Simulation summary

Q: What does DFT-PBEsol give for tetragonal TaTiW₂ (P4/mmm, #123)?
A: The density of states within about 0.2 eV of the Fermi energy is 1.193 states/eV per atom, the average Fermi velocity is 4.912 10⁵ m/s, the arithmetic mean of the Voigt and Reuss shear moduli is 66.41 GPa, the E_VRH is 182.0 GPa, the stiffness matrix element C11 is 324.4 GPa and the stiffness matrix element C12 is 181.4 GPa.